| formula | symmetry | theory | result |
|---|---|---|---|
| GaTiHf2 | #123 | r²SCAN | modulus of the titanium nuclear quadrupole coupling e²Qq/h 23.0 MHz; highest Ti NQR frequency 4.93 MHz; EFG tensor eigenvalue Vzz for Ga -1.58 ×10²¹ V/m²; (Vxx − Vyy)/Vzz at the Ga site 0.15; modulus of the gallium nuclear quadrupole coupling e²Qq/h 6.54 MHz; highest Ga NQR frequency 3.29 MHz |
| Co5TiSc2Si2 | #127 | r²SCAN | modulus of the titanium nuclear quadrupole coupling e²Qq/h 12.0 MHz; highest Ti NQR frequency 2.58 MHz; EFG tensor eigenvalue Vzz for Si 0.70 ×10²¹ V/m²; (Vxx − Vyy)/Vzz at the Si site 0.40 |